First-principles data

G0W0@ωB97X-D3(BJ)//ωB97X-D3(BJ) gives gaseous Ta(NtBu)H (name: (tert-butylimido)hydridotantalum) (remark: not checked against measurements; a ground state's spin is unsure; spin-contaminated; lacks the spin-orbit correction) a vertical ionization energy from occupied level 13 (counted from the HOMO, degenerate levels as one) of 26.6 eV.